Calculated properties

Task: estimate the r²SCAN result for the (10-12) surface plane of BPTi2 (P63/mmc, No. 194).
Answer: surface energy per unit area 1.9 J/m^2

Task: estimate the r²SCAN result for the (102) surface plane of Al3Be2Li3S10Zn2 (P1, No. 1).
Answer: surface energy per unit area 0.4 J/m^2